We ran HSE06 on the Pd_Au defect in Sr2AuZn5 (#11) (sublattice concentration 1/4) and found that its density of states within about 0.4 eV of the Fermi level is 0.424 states/eV per atom.
When the Mn_Mo defect in MoAl5 (#182) (sublattice concentration 1/6) is calculated with rVV10, the density of states within about 0.4 eV of the Fermi level is 0.226 states/eV per atom.
When Sn5Ge3Si4 (Pm) is calculated with HSE06, the density of states within about 0.4 eV of the Fermi level is 0.042 states/eV per atom.
We ran optB86b-vdW on a neutral Ag-on-Ta antisite in TaCo4Ag (F-43m) (24-atom cell) and found that its density of states within about 0.4 eV of the Fermi level is 1.322 states/eV per atom, its spin polarisation near the Fermi level is -54.44 %, its net spin moment of the cell is 18.58 μB and its largest spin moment on one atom is 1.309 μB.
When the Cu_Ag⁰ defect (next to 2 Ag, 6 Cu and 4 Sn) in Ag2Cu3NiSn2 (#6) (32-atom supercell) is calculated with BEEF-vdW, the density of states within about 0.4 eV of the Fermi level is 0.360 states/eV per atom.
We ran HSE06 on the Sn_Ta defect in TiTa2Mo (#71) (sublattice concentration 1/18) and found that its density of states within about 0.4 eV of the Fermi level is 0.814 states/eV per atom.
We ran r2SCAN+rVV10 on the Li_Cu defect (next to 8 In and 2 Ni) in NiAgCu2In8 (#21) (sublattice concentration 1/6) and found that its density of states within about 0.4 eV of the Fermi level is 0.374 states/eV per atom.
We ran r2SCAN on Co2NiCuAl4 (#99) and found that its density of states within about 0.4 eV of the Fermi level is 0.338 states/eV per atom, its spin polarisation near the Fermi level is 19.64 % and its largest spin moment on one atom is 0.566 μB.
We ran LDA on the Zn_Mg defect in Mg2Hf2Ti (#139) (sublattice concentration 1/10) and found that its density of states within about 0.4 eV of the Fermi level is 0.778 states/eV per atom.
We ran MS-PBEl on Ti7Co3 (P63mc) and found that its density of states within about 0.4 eV of the Fermi level is 1.194 states/eV per atom.
When the Cd_Zn defect in Hf4ZnN3 (#194) (sublattice concentration 1/6) is calculated with r2SCAN+rVV10, the density of states within about 0.4 eV of the Fermi level is 0.317 states/eV per atom.
We ran r2SCAN on the Ga_Ir defect in IrAl3 (#194) (x_Ga = 5.56%) and found that its density of states within about 0.4 eV of the Fermi level is 0.191 states/eV per atom.
We ran optB88-vdW on the Cl_O defect in Ba2TiMoO6 (#139) (sublattice concentration 1/18) and found that its density of states within about 0.4 eV of the Fermi level is 0.392 states/eV per atom.
We ran BEEF-vdW on V3Rh5 (#38) and found that its density of states within about 0.4 eV of the Fermi level is 1.062 states/eV per atom.
When Ti2Mo3Si4 (#14) is calculated with mBEEF, the density of states within about 0.4 eV of the Fermi level is 0.655 states/eV per atom.
When the N_i⁰ defect in Rh2CuGe (#225) (32-atom supercell) is calculated with HSE06, the density of states within about 0.4 eV of the Fermi level is 0.239 states/eV per atom.